Computed values

Within SevenNet-0 (machine-learned potential), CuNb [#166] is found to have a lowest optical phonon frequency at Γ (imaginary shown as negative) of 81.62 cm⁻¹. Within LDA, ordered Sn0.25Si0.75 [#115] (under biaxial strain of +3% in the (001) plane, other dimensions fixed) is found to have a lowest optical phonon frequency at Γ (imaginary shown as negative) of 102.5 cm⁻¹. Zr2HfSiO8 [#115] was studied in MACE-MPA-0+D3(BJ) (machine-learned potential), where its lowest optical phonon frequency at Γ (imaginary shown as negative) equals -248.1 cm⁻¹. Within PET-OMAD-S (machine-learned potential), Ga2NP [#156] is found to have a lowest optical phonon frequency at Γ (imaginary shown as negative) of 90.27 cm⁻¹. Within SevenNet-0 (machine-learned potential), MgFeCo2 [#225] is found to have a lowest optical phonon frequency at Γ (imaginary shown as negative) of 180.9 cm⁻¹. ordered Hf0.5Ti0.5O2 [#119] (under uniaxial strain of +1% in the [001] direction) was studied in PBEsol, where its lowest optical phonon frequency at Γ (imaginary shown as negative) equals -90.19 cm⁻¹, its ⟨ε_∞⟩ equals 5.403, its long-wavelength refractive index n_∞ averaged over polarisation directions equals 2.324 and its refractive index difference n_e − n_o equals -0.143. Experimentally, Hf0.5Ti0.5O2 (orthorhombic, Pbcn) has a refractive index of 2.2 (film, at 550 nm, annealed, XPS Hf:Ti 0.38:0.62). ZnTe [P6422] (+2.25% biaxial strain in the (0001) plane, other dimensions held) was studied in MACE-MPA-0 (machine-learned potential), where its lowest optical phonon frequency at Γ (imaginary shown as negative) equals 41.10 cm⁻¹. CsCl-type RuHf (-1% (110) biaxial strain) was studied in MACE-MPA-0 (machine-learned potential), where its lowest optical phonon frequency at Γ (imaginary shown as negative) equals 144.8 cm⁻¹. Within PBEsol, Na2CaOF2 [P4/mmm] (-1% biaxial strain in the (001) plane) is found to have a lowest optical phonon frequency at Γ (imaginary shown as negative) of 106.6 cm⁻¹, a ⟨ε_∞⟩ of 2.321, a long-wavelength refractive index n_∞ averaged over polarisation directions of 1.523 and a refractive index difference n_e − n_o of 0.053. B20 CoSi [P213] was studied in PBE, where its lowest optical phonon frequency at Γ (imaginary shown as negative) equals 187.8 cm⁻¹. Within SevenNet-l3i5+D3(BJ) (machine-learned potential), MgCs3Cl5 [#140] is found to have a lowest optical phonon frequency at Γ (imaginary shown as negative) of 28.12 cm⁻¹. ordered Hf0.25Zr0.75S2 [#6] was studied in MACE-MPA-0 (machine-learned potential), where its lowest optical phonon frequency at Γ (imaginary shown as negative) equals 63.17 cm⁻¹.